Calculated properties

Calculations on P21/c Hf0.5Zr0.5O2 with 12.5% of the cations replaced by Sm, charge-balanced by O vacancies at 3.12% site concentration (zero stress, one Hf14Zr14Sm4O62 special quasirandom structure (SQS)) with r2SCAN+rVV10 yield an effective coordination number of samarium of 6.7, an average bond length of Sm of 2.332 Å, an effective coordination number of hafnium of 6.5, an average bond length of Hf of 2.121 Å, an effective coordination number of zirconium of 6.5 and an average bond length of Zr of 2.139 Å.

Calculations on ZrO2 in the tetragonal P42/nmc structure with Sm replacing 18.8% of the cations, charge-balanced by vacancies on 4.69% of the O sites (zero stress, one Zr26Sm6O61 special quasirandom structure (SQS)) with r2SCAN+rVV10 (remark: the tetragonal cell is distorted, and is tetragonal only on average; nearer to cubic than to tetragonal) yield an effective coordination number of samarium of 7.8, an average bond length of Sm of 2.372 Å, an effective coordination number of zirconium of 6.6, an average bond length of Zr of 2.155 Å, an effective coordination number of oxygen of 3.5 and an average bond length of O of 2.183 Å.